Q: What does ωB97M-V//ωB97X-D3(BJ) give for the dissociative attachment of a free electron to SiFI$_2$ (gas phase, products SiFI⁻ and I) (remark: not checked against measurements)?
A: The E$_{th}$ (thermochemical, 0 K) is 0.12 eV.